First-principles data

Within r2SCAN+rVV10, the (11-20) facet of rhombohedral HoAu$_3$Ga$_7$ in R-3c is found to have a surface energy of 1.2 J/m².
Within r²SCAN, the (110) facet of orthorhombic NbW$_2$B$_4$ in Immm is found to have a surface energy of 2.3 J/m².
The (012) facet of orthorhombic Er$_3$Ni$_6$Sn$_5$ in Immm (NSP calculation) was studied in r²SCAN, where its surface energy equals 1.1 J/m².
The (10-11) surface of Tb2PbN in P63/mmc was studied in r²SCAN, where its surface energy equals 1.1 J/m².
The (100) facet of cubic Fe$_7$Pt in Im-3m was studied in r²SCAN, where its surface energy equals 2.5 J/m².
The (11-1) facet of monoclinic Li$_2$TiO$_3$ in C2/m was studied in r²SCAN, where its surface energy equals 1.1 J/m².
Within r²SCAN, the (112) facet of tetragonal TiCuSiAs in P4/nmm is found to have a surface energy of 1.3 J/m².
Within r2SCAN+rVV10, the (100) surface of Ca2BiF in P21/c is found to have a surface energy of 0.6 J/m².
Within r2SCAN+rVV10, the (10-10) facet of hexagonal W$_2$N in P6$_3$/mmc is found to have a surface energy of 3.4 J/m².
The (101) surface of Mn3Au11 in C2/m was studied in r²SCAN, where its surface energy equals 1.2 J/m².
The (105) facet of tetragonal Y$_2$O$_2$Te in I4/mmm was studied in r²SCAN, where its surface energy equals 0.8 J/m².
The (02-21) facet of rhombohedral AgTaWO$_6$ in R3 was studied in r2SCAN+rVV10, where its surface energy equals 1.1 J/m².